Computed values

DFT (r2SCAN) run on amorphous mixed oxide of indium, gallium and zinc in the atomic proportions 3:2:1, O atom (bonded to 2 In and 1 Ga; 2.92 Å from the defect) at interstitial H (charge +1; as a hydroxyl; nearest metals In at 2.6 Å, In at 2.7 Å, In at 2.7 Å, Ga at 2.8 Å and In at 3.0 Å) (remark: not checked against measurements; a learned potential made the glass; without the cell's charged background, about 0.2 eV higher per unit of positive charge; with the core hole its sign may differ) finished: initial-state O 1s binding-energy shift (relative to its element's mean in the defect-free film) = -0.39 eV, initial-state O 1s binding-energy shift (relative to the same atom without the defect) = 0.00 eV